DFT results

[ωB97M-V/SMD//B3LYP-D4] the aqueous oxidation of the Ge-Si bond of GeH2(SiH3)-SiH3 (a cluster model of SiGe) by H2O2, 1 further explicit water, etchant at 1 mol/L, multistep oxidation (remark: this method missed its lab check; the change with temperature is unreliable; ωB97M-V's barriers for Ge and SiGe are far above those from measured etch rates): Δ‡G at 80 °C (greatest increase from the reactants or any preceding local minimum) = 149.7 kJ mol⁻¹, base-10 logarithm of the per-bond Eyring rate in s⁻¹ at 80 °C and an etchant concentration of 1 mol L⁻¹ = -9.3
[r2SCAN+rVV10] hydroxylated monoclinic HfO2(001), with 7.6 bridging OH per nm², surface O atom (bonded to 2 Hf, and to Sn of the adsorbate; 0.1 Å below the adsorbate-free surface's top heavy atom) beside reacted Sn(NMe2)4 (turned into C8H25N4Sn (with H from the slab, on Hf and O)), coverage 0.95 per nm² (remark: other products may be lower): O-Hf bond distance = 2.08 Å, O(surface)-Sn(adsorbate) bond distance = 2.13 Å
[r2SCAN] boron-doped Si3Ge (P-4m2) containing 1.9×10²⁰ cm⁻³ of substitutional B_Si (0.521% of that sublattice), ordered alloy, periodic array of neutral dopants, site beside 4 Si, at the undoped r2SCAN lattice, a competing form, moved to the site beside 2 Si and 2 Ge, site symmetry mm2 (remark: not checked against measurements): excess energy over the preferred structure with the dopant on a site of -42m symmetry = 0.13 eV, mean radius R_1 of the first coordination shell of B = 2.115 Å, shortest B nearest-neighbor distance = 2.084 Å, longest B nearest-neighbor bond length = 2.146 Å, B displacement from the substitutional site = 0.02 Å
[r2SCAN+rVV10//rev-vdW-DF2] the reaction MoO2(acac)2* → MoO2(CH3C(O)CC(CH3)O)(acac)* + H* on Mo(110) precovered with 14.3 Al per nm², 1.75 nm² cell, acac: acetylacetonate (remark: the same calculation in rev-vdW-DF2 missed its lab check on clean surfaces' barriers; the barrier may be too high, as the path starts above the reactants' lowest state): forward activation barrier from the adsorbed reactant = 1.22 eV, transition-state level on the energy profile, with the gas-phase reactant as zero = -4.78 eV, change in apparent activation energy relative to the clean surface, both measured from the gas phase = 1.20 eV
[r2SCAN] interstitial H in amorphous In-Hf-Zn-O with an In:Hf:Zn atomic ratio of 3:1:2, charge -1, hydroxyl O bonded to Zn at 2.03 and 2.19 Å and In at 2.31 Å, next O at 2.35 Å from H (remark: a learned potential made the glass; this method's wavenumbers just missed their lab check): ω(O-H), harmonic stretch = 3736 1/cm, bond length d(O-H) = 0.964 Å, net Bader charge of H = 0.52 e
[HSE06] corundum (Al2O3), Zr–Zr defect pair (Zr(Al)–Zr(Al)), charge -1, spin 1/2, about Ci symmetry, nucleus: Al with 6 O at 1.85 to 2.00 Å, 2.91 Å from the atom with the most spin, mean of 2 alike (remark: the isotropic part lacks core polarization): smallest-magnitude principal value of the ²⁷Al hyperfine tensor = 7.06 MHz, principal ²⁷Al hyperfine coupling of second-largest magnitude = 7.39 MHz, aluminum-27 A-tensor principal value with the largest magnitude = 8.38 MHz
[r2SCAN] glassy Ga2O3, O atom (bonded to 3 Ga; 3.26 Å from the defect) at an O vacancy (charge 0; the missing O was bonded to 3 Ga; nearest metals Ga at 1.4 Å, Ga at 1.7 Å, Ga at 2.3 Å, Ga at 3.0 Å and Ga at 3.6 Å) (remark: not checked against measurements; a learned potential made the glass; with the core hole its sign may differ): O 1s binding energy shift without final-state effects, relative to the O average in the defect-free film = 0.05 eV, initial-state contribution to the O 1s binding energy shift, referenced to the same atom with no defect present = -0.17 eV
[ωB97X-D3(BJ)] gas-phase protolysis Mo(N(CH3)2)4 + (CH3)2NNH2 → Mo(CH3N(CH3)NH)(N(CH3)2)3 + HN(CH3)2: length of the newly formed Mo–N bond in the first product = 2.00 Å, Mayer bond index for the Mo-N bond formed in the first product = 1.16, charge on Mo in the first product from Hirshfeld population analysis = 0.61 e, H-N distance (new bond, second product) = 1.01 Å, Mayer bond index for the H-N bond formed in the second product = 0.98
[optB86b-vdW on r2SCAN geometries] Au in #225, Cu solute (remark: the same calculation in r2SCAN missed its lab check on differences between solutes): activation energy for vacancy-mediated diffusion at equilibrium, referenced to the most stable site = 1.16 eV
[optB88-vdW//rev-vdW-DF2] reaction IrCp(CO)2* → Ir(CO)2* + (Cp)* on Ir(211) precovered with 7.7 CO per nm², supercell area of 1.82 nm² (remark: the same calculation in rev-vdW-DF2 missed its lab check on clean surfaces' barriers; the saddle has no imaginary mode on a rigid slab): transition-state level on the energy profile, with the gas-phase reactant as zero = -2.75 eV
[HSE06] stibnite Sb2S3 in #62, Au in an interstitial position (remark: a lower state may be missing; a charge may not be stable; this method missed its lab check): highest stable charge state = 3 e
[r2SCAN with semicore states] In-Ga-Zn oxide (amorphous, 5:1:6 metal atomic ratio), O atom (bonded to 2 In and 1 Zn at 1.92 to 2.07 Å), defect-free, melt-quenched sample 5 (remark: such values missed their lab check; a learned potential made the glass): oxygen-17 quadrupolar coupling C_Q = 3.74 MHz